Computed values

According to r²SCAN, ordered AlAs₀.₇₅Sb₀.₂₅ (R3m) has a hole mass (harmonic mean over directions) of 0.278 m_e. According to SCAN, ordered Cs₀.₅Rb₀.₅MgSb₀.₇₅As₀.₂₅ (I4mm) (at the lattice parameters of Cs₂K₂Mg₄Sb₃As) has a hole mass (harmonic mean over directions) of 0.542 m_e. At the HISS level, cubic potassium manganese chloride (ε_biax = -2% in the (111) plane) (remark: doubtful) shows a hole mass (harmonic mean over directions) of 0.992 m_e. At the rev-vdW-DF2 level, MgGeO₃ (magnesium metagermanate) (P2₁/m) shows a hole mass (harmonic mean over directions) of 3.685 m_e, a shear modulus (Hill average) of 28.20 GPa, a Young's modulus (Hill average) of 73.17 GPa and a Poisson's ratio (Hill average) of 0.297. At the HSE level, LiLa₂FeO₆ (R3̄) (-1.5% uniaxial deformation along [0001]) (remark: not the ground state) shows a hole mass (harmonic mean over directions) of 1.462 m_e, a largest spin moment on one atom of 2.705 μB, an energy relative to the unstrained cell of 1.825 meV/atom and a uniaxial stress, positive in tension of -3.509 GPa. At the r2SCAN+D3(BJ) level, Hf₂ZrSnS₈ (P1) shows a hole mass (harmonic mean over directions) of 0.843 m_e and an energy relative to the P2 order of -0.499 meV/atom. According to mBEEF, Pb₂CaB₆O₁₂ (R3̄) has a hole mass (harmonic mean over directions) of 1.704 m_e and a median energy of the optical transitions of 9.309 eV. According to DFT-LDA, C₄H₆N₄O₃S₂ (P1̄) (-1.5% (100) biaxial strain, out-of-plane dimension fixed) (remark: doubtful) has a hole mass (harmonic mean over directions) of 5.166 m_e. According to r²SCAN, BaPb₄Se₅ (Immm) (remark: doubtful) has a hole mass (harmonic mean over directions) of 0.277 m_e. At the r²SCAN level, CuFeBr₂I₂ (P1) (ε_biax = +1% in the (010) plane) (remark: doubtful) shows a hole mass (harmonic mean over directions) of 1.924 m_e. At the HSE level, KRhSe₂ (R3̄m) (-1% uniaxial deformation along [0001]) (remark: doubtful) shows a hole mass (harmonic mean over directions) of 1.364 m_e. As measured, unstrained ZnS (phase not stated) has a hole mass of 0.59 m_e. According to r²SCAN, 8H-zinc sulphide (ε_biax = +2.4% in the (112̄0) plane) has a hole mass (harmonic mean over directions) of 0.464 m_e, an energy relative to the unstrained cell of 9.513 meV/atom and a mean in-plane stress, positive in tension of 3.341 GPa. According to WC, Al₂S₃ (aluminium sulfide) (I4₁md) has a hole mass (harmonic mean over directions) of 0.830 m_e. At the GLLB-SC level, Ag₃PS₄ (silver tetrathiophosphate) (Pmn2₁) (-3.6% uniaxial deformation along [010]) (remark: doubtful) shows a hole mass (harmonic mean over directions) of 0.847 m_e. According to r²SCAN, ZnIn4P4Se (R3m) has a hole mass (harmonic mean over directions) of 0.214 m_e. At the r2SCAN+D3(BJ) level, C12H12S4 (C2/m) (at 4.5 GPa) shows a hole mass (harmonic mean over directions) of 3.019 m_e. According to HSE, AuInGeSe₂S₂ (C2) (ε = +1.6% along [100], all other strain components zero) (remark: doubtful) has a hole mass (harmonic mean over directions) of 1.309 m_e. According to DFT-LDA, Mg2BeCd3S6 (P3m1) has a hole mass (harmonic mean over directions) of 0.469 m_e. At the r2SCAN+rVV10+SOC level, GeCl₃F₃Si (C2/m) (pressurized to 2 GPa) shows a hole mass (harmonic mean over directions) of 1.363 m_e. According to r2SCAN+D3(BJ), Sr10N4SeS3 (P1) (-1% biaxial strain in the (010) plane) has a hole mass (harmonic mean over directions) of 1.883 m_e, an energy relative to the unstrained cell of 1.709 meV/atom and a mean in-plane stress, positive in tension of -1.107 GPa. According to rSCAN, In₃Ga₂AlP₆ (Pm) (under +6.75% shear between [010] and [100]) has a hole mass (harmonic mean over directions) of 0.253 m_e. According to r²SCAN, CsPbCO₃H (P6̄m2) (pressurized to 4.5 GPa) has a hole mass (harmonic mean over directions) of 0.153 m_e. According to rev-vdW-DF2, SrMgBi₄O₈ (Cm) (remark: doubtful) has a hole mass (harmonic mean over directions) of 1.667 m_e. According to GGA-PBEsol, CaGe₂S₃ (P3̄m1) has a hole mass (harmonic mean over directions) of 0.204 m_e, a shear modulus (Hill average) of 45.47 GPa, a Young's modulus (Hill average) of 111.6 GPa, an elastic constant C11 of 123.3 GPa and an elastic constant C12 of 30.80 GPa.